DFT results

We ran r²SCAN+rVV10 on CoGa2 (001) in Cmcm (6.9 Å thin film) and found that its theoretical band gap is 0.00 eV.

We ran HSE06 on the (11-20) surface of CdZn3Te4 in R3m (6.5 Å film) and found that its theoretical band gap is 2.45 eV.

We ran LDA on the (010) surface of MgZn3SeTe3 in Cm (8.5 Å film) and found that its theoretical band gap is 1.90 eV.

We ran PBEsol+D3 on the (001) surface of Sr3GeO in Pnma (3.5 Å film) and found that its theoretical band gap is 0.19 eV.

We ran HSE06 on the (10-10) surface of Ti3Ir2In3 in P-62m (12.6 Å film) and found that its theoretical band gap is 0.00 eV.

We ran HSE12s on Mg4CuZn in I422 and found that its theoretical band gap is 0.00 eV.

When tetragonal sodium borohydride in P42/nmc is calculated with GW (G₀W₀@r²SCAN), the theoretical band gap is 9.40 eV.

When a (110) surface slab of TiMnRhGe (around 13 angstroms thick, outermost germanium swapped out for silicon) is calculated with PBEsol, the theoretical band gap is 0.00 eV.

We ran LDA on TiBiO4 in Cmcm and found that its theoretical band gap is 0.00 eV.

When the (001) surface of YRu4P2 in P42/mnm (5.6 Å film) is calculated with HSE12s, the theoretical band gap is 0.00 eV.

When Ba4AuPSeS in Pm is calculated with mBJ, the theoretical band gap is 1.08 eV.

When Co2N in Pnnm is calculated with WC, the theoretical band gap is 0.00 eV.

We ran r²SCAN0 on AlGa7C6 in Pm and found that its theoretical band gap is 2.15 eV.

When the (110) surface of Nb5Cr4Fe in P4/mmm (8.6 Å film) is calculated with PBEsol, the theoretical band gap is 0.00 eV.

When ordered Zr0.75Ti0.25Rh in P4/mmm is calculated with PBEsol, the theoretical band gap is 0.00 eV.

We ran r²SCAN+SOC on Ru2PtAg (11-20) in R3m (6.8 Å thin film) and found that its theoretical band gap is 0.00 eV.